Simulation summary

Within a hydrogen-like model (on r²SCAN+rVV10's band mass), As vacancy in luzonite-type In3GaAs4 [P-43m] (remark: a hydrogen-like estimate) is found to have a ΔE between deepest V_anion level and nearest band edge (DD-RSH-CAM) of 0.00 eV and a donor level below the CBM (DD-RSH-CAM) of 0.00 eV. Within the study of a defect in DD-RSH-CAM (with r²SCAN+rVV10's lattice and size correction), a N-site vacancy (V_N) in InAlN2 [I-42d] is found to have a ΔE between deepest V_anion level and nearest band edge (DD-RSH-CAM) of 0.84 eV. Se vacancy in AgMgGaSe3 [Cm] was studied in the study of a defect in DD-RSH-CAM (with r²SCAN+rVV10's lattice and size correction), where its ΔE between deepest V_anion level and nearest band edge (DD-RSH-CAM) equals 0.56 eV and its donor level below the CBM (DD-RSH-CAM) equals 1.32 eV. A N-site vacancy (V_N) in In2AlN3 [Cmc21] was studied in the study of a defect in DD-RSH-CAM (with r²SCAN+rVV10's lattice and size correction), where its ΔE between deepest V_anion level and nearest band edge (DD-RSH-CAM) equals 0.72 eV.